Calculated properties

Al1 Ga1 Sb2 in P3m1, #156 by MACE-MPA-0 (machine-learned potential) -> cell volume per atom 29.9 A^3/atom